With RPBE, we obtain for rhombohedral bismuth ferrite (biaxial ε_∥ = -3%, (0001) plane) (remark: not the ground state) a calculated bandgap energy of 0.00 eV.
Calculations on TiSiC₂ (space group No. 160) with PBE0 yield a calculated bandgap energy of 2.85 eV.